Computed values

| Compound | Symmetry | Method | Calculated direct gap Eg,dir [eV] |
|---|---|---|---|
| Mg3Zn3S5Se | P3m1 | HSE06@PBE | 2.882 |
| ordered In₀.₅Ga₀.₅AlS₃ | No. 146 | HSE06@PBE | 2.385 |